First-principles data

| Formula | Case | Functional | Remark | Electron binding energy of occupied level 11, numbered downward from the highest with degenerate levels taken together [eV] | Electron binding energy of occupied level 12, numbered downward from the highest with degenerate levels taken together [eV] | Electron binding energy of occupied level 13, numbered downward from the highest with degenerate levels taken together [eV] |
|---|---|---|---|---|---|---|
| gaseous SeMe(NHMe) | name: methyl(methylamido)selenium | G0W0@ωB97X-D3(BJ)//ωB97X-D3(BJ) | not checked against measurements | 22.1 | 23.8 | 27.8 |